In2NAs [Pmn21], (001) in-plane biaxial strain of +2.4% | GGA-PBE | lattice constant a 3.961 Å | unit-cell parameter b 7.225 Å | lattice parameter c 6.243 Å | mass density 5.922 g/cm^3 | average nearest-neighbor distance ⟨dNN⟩ 2.328 Å | shortest center-to-vertex distance in the In coordination polyhedron 2.214 Å
Eu6Ru12PdZn4 [Im-3m] | PBE+U | lattice constant a 9.530 Å
Pt2RuNiSi4 [Pm], at 12 GPa | GGA-PBE | lattice constant a 5.466 Å | unit-cell parameter b 3.216 Å | lattice parameter c 6.097 Å | mass density 10.26 g/cm^3 | average nearest-neighbor distance ⟨dNN⟩ 2.366 Å | mean bond length between the Ru site and its 10 nearest neighbours 2.612 Å
Zr2Si3C5 [R3m] | GGA-PBE | lattice constant a 3.282 Å | lattice parameter c 41.33 Å | mass density 4.222 g/cm^3 | average nearest-neighbor distance ⟨dNN⟩ 1.956 Å
YLuCl6 [C2] | PBE+D3(BJ) | lattice constant a 6.769 Å | unit-cell parameter b 11.68 Å | lattice parameter c 6.377 Å | mass density 3.354 g/cm^3 | average nearest-neighbor distance ⟨dNN⟩ 2.600 Å | lattice parameter β (conventional cell) 110.6 degrees
CoNi5Al6 [P2/m], (001) in-plane biaxial strain of -2.4% | GGA-PBE | lattice constant a 6.280 Å | unit-cell parameter b 2.827 Å | lattice parameter c 8.269 Å | mass density 6.033 g/cm^3 | average nearest-neighbor distance ⟨dNN⟩ 2.462 Å | shortest center-to-vertex distance in the Co coordination polyhedron 2.448 Å
ordered GaAl0.5In0.5O3 [R3], at 6 GPa | GGA-PBEsol | lattice constant a 5.030 Å | lattice parameter c 13.42 Å | mass density 6.394 g/cm^3 | average nearest-neighbor distance ⟨dNN⟩ 1.916 Å | shortest center-to-vertex distance in the In coordination polyhedron 2.064 Å | longest In–X distance (X = first-shell neighbor) 2.270 Å
Hf3NbN4 [R-3m] | GGA-PBE | lattice constant a 3.191 Å | lattice parameter c 31.14 Å | mass density 12.41 g/cm^3 | average nearest-neighbor distance ⟨dNN⟩ 2.243 Å | shortest center-to-vertex distance in the N coordination polyhedron 2.220 Å | longest N–X distance (X = first-shell neighbor) 2.271 Å